Cu6Al19S32 [No. 111] / r2SCAN (remark: the magnetic order is undecided) / magnetic moment per atom: 0.02 μB/atom
Pb2As2O7 [Imma] / r2SCAN / magnetic moment per atom: 0.00 μB/atom
Sr2YPaO6 [P21/c] / r2SCAN / magnetic moment per atom: 0.00 μB/atom
Mg4Pd12B [No. 229] / r2SCAN / magnetic moment per atom: 0.00 μB/atom
In4SnSe2S6 [No. 51] / r2SCAN+rVV10 / magnetic moment per atom: 0.00 μB/atom
In4Ga3O9(AsO4) [No. 146] / r2SCAN+rVV10 / magnetic moment per atom: 0.00 μB/atom
Bi7SbO12 [Pm] / r2SCAN / magnetic moment per atom: 0.00 μB/atom
BeZnSi2As4 [No. 5] / HSE06 / magnetic moment per atom: 0.00 μB/atom